| Compound | Theory | Energy of segregation per defect [eV] | Grain boundary energy [J m⁻²] | GB expansion eGB [Å] |
|---|---|---|---|---|
| Σ = 11 (113) boundary in copper with sulfur segregated to the large-volume substitutional site in a supercell 2 times the base cell | PET-MAD (a learned potential) | -0.118 | 0.258 | 0.835 |